Formula; Symmetry; Case; Method; Remark; Computed bandgap [eV]; experimental value
S; Pm-3m; -; PBEsol; -; 0.00; S (orthorhombic, Fddd): band gap 2.6 eV
BiInSb2Te6; Imm2; +1.2% shear strain between [001] and [010]; PBEsol; -; 0.00; -
Ni3Cu; Pmmn; -; HISS; -; 0.00; -
NiAg2Mn2O6; R3; -; GW (G0W0 from HSE06); -; 3.24; -
VCo3; P63/mmc; -1% equibiaxial strain in (10-10); HSE06; -; 0.00; -
1T-PtSe2; P-3m1; -; AM05; -; 0.00; PtSe2 (1T, P-3m1): band gap 0.62 eV (film, bilayer, scanning tunneling spectroscopy)
GeSi4C; Imm2; under uniaxial strain of +2.4% in the [010] direction; GFN1-xTB (tight binding); doubtful: the gap is so narrow that the bands may be crossed or inverted; 0.12; -
Hf5TiRh8In2; P2/m; -2.4% biaxial strain in the (100) plane; HISS; -; 0.00; -
Mo17O47; P2/m; -; r2SCAN; -; 0.00; -
Zr3S3Se2Te; P3m1; +0.8% biaxial strain in the (0001) plane; HSE06+D3(BJ); -; 0.00; -
1T-SnSe2; -; +1.5% biaxial strain parallel to (10-10), zero out-of-plane strain; r2SCAN+rVV10; -; 0.86; unstrained SnSe2 (P-3m1): band gap 1.02 eV
LuF3; Pm-3m; +2.4% axial strain along [001] at fixed cross-section; WC; -; 6.74; -
MgAl; C2/m; using the MgGa cell parameters; PBEsol; -; 0.00; unstrained MgAl (phase not stated): band gap 0 eV (metallic, no gap)
Li2TiBr6; P-31m; using the Li2HfBr6 cell parameters; RS-DDH; -; 3.12; -
BaCaSn2O6; R32; -; TASK; -; 3.15; -
YScN2; C2; +2% biaxial strain in the (010) plane, other dimensions held; r2SCAN; -; 0.48; -